Calculated properties

According to HSE06, an O vacancy with added 2 F near the interface of amorphous SiO₂ on amorphous InGaZnO₄ (model 2) (d_int = 0.4 Å (in a-SiO₂, from interface #1)) (remark: one site in one model) has a spin-only total magnetic moment of the supercell, charge state 0 of 0.00 Bohr magnetons.

According to HSE06, V_O + H near the interface of a-Al₂O₃ on a-InGaZnO₄ (d_int = 1.5 Å (in a-InGaZnO₄, from interface #1)) (remark: one site in one model) has a spin-only total magnetic moment of the supercell, charge state +1 of 0.00 Bohr magnetons, a d(H–Ga), shortest bond of the H atom, q = +1 of 1.608 Å and an IAO partial charge on H (charge state +1) of -0.20 e.

According to HSE06, H interstitial near the o-Hf₀.₅Zr₀.₅O₂(100)/a-SiO₂ interface (amorphous SiO₂ layer, 2.8 Å away from interface 2, bonded to 1 oxygen when the charge is +1, and to 1 silicon and 1 zirconium when it is -1) (remark: one site in one model; its depth differs with its charge) has a spin-only total magnetic moment of the supercell, charge state +1 of 0.00 Bohr magnetons, a d(H–O), shortest bond of the H atom, q = +1 of 0.974 Å and an IAO partial charge on H (charge state +1) of 0.40 e.

At the HSE06 level, C on Si's site near the interface of SiO2 on 4H-SiC(1-100) (2.0 Å into the 4H-SiC from interface 1, at a site bonded to 4 C) (remark: one site in one model) shows a spin-only total magnetic moment of the supercell, charge state +1 of 1 Bohr magnetons, a minimum bond length at the C atom (C–C bond), charge state +1 of 1.497 Å, an IAO partial charge on C (charge state +1) of 0.20 e and a maximum Hirshfeld spin moment on a single atom (C), charge state +1 of 0.59 Bohr magnetons.

At the HSE06 level, N_O-H complex near the a-Al₂O₃/a-InGaZn₄O₇ interface (d_int = 6.4 Å (in a-InGaZn₄O₇, from interface #1)) (remark: one site in one model) shows a spin-only total magnetic moment of the supercell, charge state 0 of 0.00 Bohr magnetons.

At the HSE06 level, W on In's site with added H near the interface of amorphous Al2O3 on amorphous In3GaZn2O8 (0.3 Å into the amorphous In3GaZn2O8 from interface 1) (remark: one site in one model) shows a spin-only total magnetic moment of the supercell, charge state +2 of 0.00 Bohr magnetons.

According to HSE06, Ni interstitial inside the layer of free-standing monolayer 2H-MoTe₂ (remark: such sites, shapes and spins missed their lab check) has a total magnetic moment (spin only) in charge state -1 of 1 Bohr magnetons, a nearest-neighbor Ni–Mo distance in charge state -1 of 2.39 Å and a q_Bader(Ni), charge state -1 of -0.26 e.

According to HSE06, Ir on W's site in free-standing monolayer 2H-WSe2 (remark: such sites, shapes and spins missed their lab check) has a total magnetic moment (spin only) in charge state +2 of 1 Bohr magnetons, a nearest-neighbor Ir–Se distance in charge state +2 of 2.45 Å, a q_Bader(Ir), charge state +2 of -0.03 e, a total magnetic moment (spin only) in charge state +1 of 0.0 Bohr magnetons, a nearest-neighbor Ir–Se distance in charge state +1 of 2.43 Å and a q_Bader(Ir), charge state +1 of -0.03 e.

At the HSE06 level, a Si dangling bond (backed by three O) with P in place of the Si near the interface of SiO2 on Si(001) (3.1 Å into the amorphous SiO2 from interface 1) (remark: one site in one model) shows a spin-only total magnetic moment of the supercell, charge state 0 of 0.00 Bohr magnetons, a d(P–O), shortest bond of the P atom, q = 0 of 1.612 Å and an IAO partial charge on P (charge state 0) of 1.32 e.

At the HSE06 level, interstitial hydrogen near the interface of a pseudomorphic Si₀.₅Ge₀.₅ layer on Si(001) (depth 1.4 Å in Si (interface 1), bonded to 2 Si in charge state +1 and to 1 Si in charge state -1) (remark: one site in one model) shows a spin-only total magnetic moment of the supercell, charge state +1 of 0.00 Bohr magnetons, a d(H–Si), shortest bond of the H atom, q = +1 of 1.585 Å and an IAO partial charge on H (charge state +1) of -0.14 e.

According to HSE06, an As dangling bond (backed by one As, one Ga and one In) with added Cl near the interface of Al2O3 on As-terminated In0.5Ga0.5As(001) (in the In₀.₅Ga₀.₅As, 0.9 Å away from interface 1 with Al₂O₃, top (001) face, arsenic termination) (remark: one site in one model; the passivant doesn't stay bonded at the defect; the defect moves or rebonds away from this site) has a spin-only total magnetic moment of the supercell, charge state -2 of 0.00 Bohr magnetons, a d(Cl–Al), shortest bond of the Cl atom, q = -2 of 2.298 Å and an IAO partial charge on Cl (charge state -2) of -0.21 e.

According to HSE06, C substituting for Sn in free-standing monolayer 1T-SnS₂ (remark: such sites, shapes and spins missed their lab check) has a total magnetic moment (spin only) in charge state 0 of 0.0 Bohr magnetons, a nearest-neighbor C–S distance in charge state 0 of 1.72 Å, a q_Bader(C), charge state 0 of -0.47 e, a total magnetic moment (spin only) in charge state -1 of 1 Bohr magnetons, a nearest-neighbor C–S distance in charge state -1 of 1.72 Å and a q_Bader(C), charge state -1 of -0.48 e.

According to HSE06, Cl on S's site beside Cl on S's site across the layer in free-standing monolayer 2H-MoS2 (remark: such sites, shapes and spins missed their lab check) has a total magnetic moment (spin only) in charge state +2 of 0.0 Bohr magnetons, a total magnetic moment (spin only) in charge state +1 of 1 Bohr magnetons and a total magnetic moment (spin only) in charge state 0 of 2 Bohr magnetons.

According to HSE06, S-site Al in free-standing 2H-WS₂ single layer (remark: such sites, shapes and spins missed their lab check) has a total magnetic moment (spin only) in charge state +1 of 0.0 Bohr magnetons, a nearest-neighbor Al–W distance in charge state +1 of 3.19 Å, a q_Bader(Al), charge state +1 of 0.71 e, a total magnetic moment (spin only) in charge state 0 of 3 Bohr magnetons, a nearest-neighbor Al–W distance in charge state 0 of 2.74 Å and a q_Bader(Al), charge state 0 of 0.93 e.

According to HSE06, a-HfO₂/a-In₃GaZn₂O₈ interface with a nearby oxygen vacancy (z = 1.1 Å into a-HfO₂ (z = 0 at interface 1), bonding neighbors: 2 Hf, 1 Zn) (remark: one site in one model) has a spin-only total magnetic moment of the supercell, charge state +2 of 0.00 Bohr magnetons and a d_min(Zn-Hf) across the vacancy, q = +2 of 3.01 Å.

According to HSE06, a Si dangling bond (backed by three N) near the interface of SiO2 on Si3N4 (model 2) (d_int = 2.3 Å (in a-Si₃N₄, from interface #1)) (remark: one site in one model) has a spin-only total magnetic moment of the supercell, charge state +1 of 0.00 Bohr magnetons, a d(Si–N), shortest bond of the Si atom, q = +1 of 1.686 Å and an IAO partial charge on Si (charge state +1) of 1.56 e.

At the HSE06 level, an O vacancy near the interface of a-Al₂O₃ on In₂O₃(001) in the bixbyite (Ia-3) structure (4.7 Å into the bixbyite In2O3 from interface 1, at a site bonded to 4 In) (remark: one site in one model) shows a spin-only total magnetic moment of the supercell, charge state +2 of 0.00 Bohr magnetons and a closest In–In distance across the vacancy at charge +2 of 3.58 Å.

At the HSE06 level, interstitial H near the monoclinic HfO₂(001)/amorphous SiO₂ interface (0.6 Å into the monoclinic HfO2 from interface 2, bonded to 1 O at charge +2, bonded to 1 Hf + 1 Si at charge -1) (remark: one site in one model; its depth differs with its charge) shows a spin-only total magnetic moment of the supercell, charge state -1 of 0.00 Bohr magnetons, a d(H–Si), shortest bond of the H atom, q = -1 of 1.505 Å and an IAO partial charge on H (charge state -1) of -0.23 e.

According to HSE06, a vacant Si site near the boundary between Si₄O₅N₂ and a Si(001) substrate (site with 4 bonded Si neighbours, 3.3 Å into Si from interface 2) (remark: one site in one model) has a spin-only total magnetic moment of the supercell, charge state +2 of 0.00 Bohr magnetons and a closest Si–Si distance across the vacancy at charge +2 of 2.50 Å.